When HfGeSi4N8 (R3m) is calculated with PBE, the theoretical E_gap is 1.58 eV.
We ran MS2 on an atomically thin sheet of Hf3S4Se2 and found that its ionization potential (IP) is 6.20 eV.
When a (100)-oriented surface of SnHfS4 (P21) (film thickness 18.6 Å) is calculated with PBEsol, the ionization potential (IP) is 6.46 eV.
We ran PBEsol on Ta2S5 (Pmmn) and found that its atomic volume is 25.3 A^3/atom.
When RuTiZrSr3O9 (P3m1) is calculated with PBEsol, the density of states within about 0.4 eV of the Fermi energy is 0.209 states/eV per atom, the spin polarization near the Fermi level is -54.72 %, the G_Hill is 96.06 GPa, the Hill-averaged Young's modulus is 244.7 GPa, the maximum zone-centre phonon frequency ω_max of the modelled cell is 832.4 cm^-1 and the highest spin magnetic moment among all atomic sites is 1.027 μB.
We ran optB88-vdW on N replacing O (N_O) in ReCrO4 (P-43m) (N doping level: 12.5%) and found that its theoretical ε(lowest unoccupied) − ε(highest occupied) is 0.000 eV.
We ran PBE+D3(BJ) on the (100) surface of In2GaP3 (Imm2) (4.0 Å film) (remark: doubtful: it includes the strain energy of another functional's geometry) and found that its surface energy γ is 0.76 J/m2.
When a (100)-oriented surface of Fe5Mn (P2/m) (film thickness 7.2 Å) is calculated with r2SCAN, the net spin moment is 2.50 μ_B/atom.